With r2SCAN+rVV10, we obtain for a gain peak (mostly the twist of NH2 bonded to Hf and Si) in the infrared difference spectrum (after less before, reacting groups only, field normal to the surface, 20 cm-1 line width) of the step N-H* + HfCl4 → N-HfCl3* + HCl on β-Si3N4(10-10) with 4.5 NH2/nm² and 4.5 NH/nm² (1.3 nm² cell) (remark: such values missed their lab check in r2SCAN+rVV10; the product may have lower forms) a harmonic normal-mode frequency of 1096 cm^-1.
With r2SCAN+rVV10, we obtain for the band of the Si-H stretch of SiH bonded to Ge and two Si (one mode per cell) at the reacting site after the step GeH4(g) → GeH3* + H* (at two bonded surface atoms (bare Ge and bare Ge)) on otherwise H-terminated Si(110) (1.3 nm² cell) (remark: the product may have lower forms) a harmonic normal-mode frequency of 2150 cm^-1, a ν_anh (Morse estimate) of 2070 cm^-1 and a harmonic frequency of the deuterated isotopologue (D replacing H) of 1546 cm^-1.
Calculations on a loss peak (mostly the O-H stretch of hydrogen-bonded OH bonded to two Zn) in the infrared difference spectrum (after less before, reacting groups only, field normal to the surface, 20 cm-1 line width) of the step O-H* + O-WF5* → (O)2WF4* + HF (earlier: WF6 binds at O-H and loses F as HF) on amorphous InGaZnO4 with 6.9 OH per nm² (1.2 nm² cell) with r2SCAN+rVV10 (remark: such values missed their lab check in r2SCAN+rVV10; one small patch, and a learned potential made the glass; the product may have lower forms) yield a harmonic normal-mode frequency of 3700 cm^-1.
Calculations on the band of the bend of OH bonded to Si (mixed with the motion of the slab's own bonds; the lower in wavenumber of 2 such; one mode per cell) at the reacting site before the step O-H* + Si(nPr)Cl3 → O-Si(nPr)Cl2* + HCl on amorphous SiO2 with a surface OH density of 4.1 nm⁻² (1.5 nm² cell) with GGA-PBEsol (remark: such values missed their lab check in r2SCAN+rVV10; one small patch, and a learned potential made the glass; less sure, as it couples to atoms that were held) yield a harmonic normal-mode frequency of 812 cm^-1.
With r2SCAN+rVV10, we obtain for the band of the rock of CH3 bonded to In (4 modes per cell) at the reacting site after the step InMe3 → InMe2* + Me* on ruthenium(0001) carrying a quarter monolayer of oxygen in hcp hollows, (2×2) (1.0 nm² cell) (remark: such values missed their lab check in r2SCAN+rVV10; the product may have lower forms) a harmonic vibrational frequency (intensity-weighted average) of 754 cm^-1 and a harmonic frequency of the deuterated isotopologue (D replacing H) of 583 cm^-1.
With GGA-PBEsol, we obtain for the band of the Hf-O stretch of O bonded to Hf and Mo (mixed with the Mo-O stretch of OH bonded to Hf and Mo; Hf-O stretch of OH bonded to Hf and Mo; the higher in wavenumber of 2 such; one mode per cell) at the reacting site after the step O-H* + MoO2Cl2 → O-MoO2Cl* + HCl on amorphous HfO2 with a surface OH density of 6.7 nm⁻² (1.2 nm² cell) (remark: such values missed their lab check in r2SCAN+rVV10; one small patch, and a learned potential made the glass; the product may have lower forms) a harmonic normal-mode frequency of 591 cm^-1.
With r²SCAN, we obtain for B on Al's site next to Mg on Al's site in wurtzite AlN [P63mc] (charge +1, Cs symmetry, local vibrational mode: the 2nd highest of 2) (remark: may lie within the host's longitudinal optical band) a mode frequency (harmonic) of 937 cm^-1 and a harmonic wavenumber ν̃ after ¹¹B → ¹⁰B isotope substitution of the defect boron atom of 962 cm^-1.
Calculations on the band of the bend of OH bonded to Ga (the higher in wavenumber of 2 such; 2 modes per cell) at the reacting site after the step O-H* + MoO2Cl2 → O-MoO2Cl* + HCl on saturated GaAs(110) with one Ga–OH bond per topmost Ga and one As–H bond per topmost As (1.4 nm² cell) with rev-vdW-DF2 (remark: the product may have lower forms) yield a harmonic vibrational frequency (intensity-weighted average) of 930 cm^-1.